Calculated properties

Rb4As2S5 [Cc] was studied in r2SCANh (remark: the crystal is unstable), where its negative of the reaction energy for O2 uptake equals 5.64 eV per molecule.
Within r2SCAN+rVV10, AgCuGa2Te2Se2 [C2, no. 5] (remark: the crystal is unstable) is found to have a negative of the reaction energy for O2 uptake of 6.08 eV per molecule.
Within r2SCAN+rVV10, Sc2GeSe [R-3m, no. 166] (remark: the crystal is unstable) is found to have a negative of the reaction energy for O2 uptake of 10.83 eV per molecule.
BaSiTe3 [P-1, no. 2] was studied in r2SCAN+rVV10 (remark: the crystal is unstable), where its negative of the reaction energy for O2 uptake equals 9.48 eV per molecule.